{"formula": "monoclinic Sc₃Hf₂NbN₆", "sg": "C2/m", "case": "(010) facet, 14.1 Å thin film", "xc": "DFT (r2SCAN)", "surface energy σ [J/m²]": 3.05}
{"formula": "tetragonal MgScNi", "sg": "P4/mmm", "case": "(110) facet, 6.7 Å thin film", "xc": "DFT (LDA)", "remark": "doubtful: it includes the strain energy of another functional's geometry", "surface energy σ [J/m²]": 1.32}
{"formula": "monoclinic Cs₂SnHg₂Te₄", "sg": "C2/m", "case": "(100) facet, 8.1 Å thin film", "xc": "r2SCAN+rVV10", "surface energy σ [J/m²]": 0.30}
{"formula": "tetragonal Mn₂Fe₂Co₃", "sg": "I4/mmm", "case": "(101) facet, 8.2 Å thin film", "xc": "PET-OMat-S (machine-learned potential)", "surface energy σ [J/m²]": 2.57}
{"formula": "orthorhombic Mg₃S₂Se", "sg": "Immm", "case": "(100) facet, 3.7 Å thin film", "xc": "MACE-MPA-0 (machine-learned potential)", "surface energy σ [J/m²]": 0.53}
{"formula": "cubic MgNbCo₂", "sg": "Fm3̄m", "case": "(110) facet, 6.3 Å thin film", "xc": "DFT-PBEsol", "surface energy σ [J/m²]": 2.06}
{"formula": "tetragonal Rh₈Ni", "sg": "I4/mmm", "case": "(110) facet, 11.3 Å thin film", "xc": "hybrid DFT (HSE06)", "remark": "doubtful: it includes the strain energy of another functional's geometry", "surface energy σ [J/m²]": 2.55}
{"formula": "tetragonal TiVC", "sg": "I4₁md", "case": "(110) facet, 8.5 Å thin film", "xc": "mBEEF", "remark": "doubtful: it includes the strain energy of another functional's geometry", "surface energy σ [J/m²]": 2.07}